{"formula": "crystalline HfW on amorphous HfO2 with 4.5 O/nm² between them", "xc": "r²SCAN", "remark": "a learned potential made the glass; this method failed its lab check", "effective workfunction Φ_eff [eV]": 3.750}